DFT results

Crystal; Space group; System; Functional; Result
orthorhombic CaYAlSi₂; Pnma; -; r²SCAN; "density 3.39 g/cm³; energy above competing phases 28 meV/atom; cohesive energy 4.44 eV/atom; states at Fermi level 0.25 per eV per atom"
monoclinic Mn₃Ni₂Zn; C2/m; (112̄) surface plane; r²SCAN; surface energy 1.77 J/m2
orthorhombic SrCaCo₂N₂; Pmmm; -; HSE06; calculated least direct gap 0.76 eV
MgAl2Ti3O10; P-1; -; r²SCAN; static permittivity 27.7